With r2SCAN, we obtain for orthorhombic BiPPd$_{3}$ in Imma, No. 74 a 400–700 nm absorption cross section per volume of a sphere in water in the small-particle limit of 15 μm²/μm³ and a 700–1350 nm absorption cross section per volume of a sphere in water in the small-particle limit of 5.7 μm²/μm³.
Calculations on orthorhombic Ag$_{8}$MgSn$_{2}$ in Immm, No. 71 with r2SCAN yield a 400–700 nm absorption cross section per volume of a sphere in water in the small-particle limit of 21 μm²/μm³ and a 700–1350 nm absorption cross section per volume of a sphere in water in the small-particle limit of 2.0 μm²/μm³.
Calculations on moncheite (platinum ditelluride) with r2SCAN+rVV10 yield a 400–700 nm absorption cross section per volume of a sphere in water in the small-particle limit of 14 μm²/μm³ and a 700–1350 nm absorption cross section per volume of a sphere in water in the small-particle limit of 4.1 μm²/μm³.
Calculations on monoclinic Ge$_{3}$Se$_{4}$ in C2/m, No. 12 with r2SCAN yield a 400–700 nm absorption cross section per volume of a sphere in water in the small-particle limit of 8.6 μm²/μm³ and a 700–1350 nm absorption cross section per volume of a sphere in water in the small-particle limit of 7.4 μm²/μm³.
Calculations on trigonal Ga$_{2}$PtRh$_{2}$ in P$\bar{3}$m1, No. 164 with r2SCAN yield a 400–700 nm absorption cross section per volume of a sphere in water in the small-particle limit of 18 μm²/μm³ and a 700–1350 nm absorption cross section per volume of a sphere in water in the small-particle limit of 6.6 μm²/μm³.
With r2SCAN, we obtain for BaCaAg4In2 in R-3m a 400–700 nm absorption cross section per volume of a sphere in water in the small-particle limit of 36 μm²/μm³ and a 700–1350 nm absorption cross section per volume of a sphere in water in the small-particle limit of 5.7 μm²/μm³.
With r2SCAN, we obtain for SrIrIn3 in P21/m a 400–700 nm absorption cross section per volume of a sphere in water in the small-particle limit of 22 μm²/μm³ and a 700–1350 nm absorption cross section per volume of a sphere in water in the small-particle limit of 5.6 μm²/μm³.
With r2SCAN, we obtain for MoRh2Ir in Ama2 a 400–700 nm absorption cross section per volume of a sphere in water in the small-particle limit of 5.4 μm²/μm³ and a 700–1350 nm absorption cross section per volume of a sphere in water in the small-particle limit of 2.6 μm²/μm³.
With r2SCAN, we obtain for NbPd2Zn3 in P4/mmm a 400–700 nm absorption cross section per volume of a sphere in water in the small-particle limit of 17 μm²/μm³ and a 700–1350 nm absorption cross section per volume of a sphere in water in the small-particle limit of 4.4 μm²/μm³.
Calculations on Sr3Cu4Ga4 in Immm with r2SCAN yield a 400–700 nm absorption cross section per volume of a sphere in water in the small-particle limit of 35 μm²/μm³ and a 700–1350 nm absorption cross section per volume of a sphere in water in the small-particle limit of 5.9 μm²/μm³.
With r2SCAN, we obtain for Sr12Au6In in Im-3 a 400–700 nm absorption cross section per volume of a sphere in water in the small-particle limit of 37 μm²/μm³ and a 700–1350 nm absorption cross section per volume of a sphere in water in the small-particle limit of 9.2 μm²/μm³.
With r2SCAN, we obtain for orthorhombic Ga$_{8}$Sr$_{3}$ in Immm, No. 71 a 400–700 nm absorption cross section per volume of a sphere in water in the small-particle limit of 16 μm²/μm³ and a 700–1350 nm absorption cross section per volume of a sphere in water in the small-particle limit of 6.5 μm²/μm³.
With r2SCAN, we obtain for tetragonal BiCu$_{2}$Y$_{5}$ in I4/mcm, No. 140 a 400–700 nm absorption cross section per volume of a sphere in water in the small-particle limit of 23 μm²/μm³ and a 700–1350 nm absorption cross section per volume of a sphere in water in the small-particle limit of 6.7 μm²/μm³.
Calculations on tetragonal Al$_{4}$Zn$_{5}$ in I4/mmm, No. 139 with r2SCAN yield a 400–700 nm absorption cross section per volume of a sphere in water in the small-particle limit of 5.4 μm²/μm³ and a 700–1350 nm absorption cross section per volume of a sphere in water in the small-particle limit of 0.74 μm²/μm³.
With r2SCAN, we obtain for La2PtIn8 in P4/mmm a 400–700 nm absorption cross section per volume of a sphere in water in the small-particle limit of 17 μm²/μm³ and a 700–1350 nm absorption cross section per volume of a sphere in water in the small-particle limit of 4.2 μm²/μm³.
Calculations on Sr2RhZn2 in C2/m with r2SCAN yield a 400–700 nm absorption cross section per volume of a sphere in water in the small-particle limit of 24 μm²/μm³ and a 700–1350 nm absorption cross section per volume of a sphere in water in the small-particle limit of 7.4 μm²/μm³.